Computed values

Crystal, System, Method, Isotropic ¹⁴N hfcc [MHz], ¹⁴N dipolar HFCC A_dip (A∥ = A_iso + 2A_dip) [MHz], ¹⁴N quadrupole coupling constant e²qQ/h [MHz], Voronoi spin population of the atom [electrons]
2H-aluminum nitride, "Mg_Al–Mg_Al, charge -1, spin 1/2, about Cs symmetry, nucleus: N with 4 Al at 1.88 to 1.90 Å, 2.94 Å from the atom with the most spin, mean of 2 alike", PBEsol on HSE06 geometries, 0.77, 1.74, 0.19, 0.031